Computed values

Q: What does transition-state theory on optB88-vdW//r2SCAN+rVV10 give for the reaction O-H* + HfCp(OMe)3 → O-Hf(C5H5)(OMe)2* + MeOH (HfCp(OMe)3 = (cyclopentadienyl)trimethoxohafnium) on methylated a-SiO$_2$ representing SiOCH, with surface densities of 2.8 nm⁻² for Si-CH$_3$ and 1.4 nm⁻² for OH (1.45 nm² supercell, gas pressure 10 Pa) (remark: r2SCAN+rVV10 missed its lab check on sticking probabilities; one patch of a glass that a learned potential made; the slab may have a lower form)?
A: The log10 of the net turnover frequency in s⁻¹ at 150 °C, neglecting competing reactions is 4.1, the log10 of the net turnover frequency in s⁻¹ at 250 °C, neglecting competing reactions is 4.1, the log10 of the net turnover frequency in s⁻¹ at 350 °C, neglecting competing reactions is 3.5 and the log10 of the net turnover frequency in s⁻¹ at 450 °C, neglecting competing reactions is 2.5.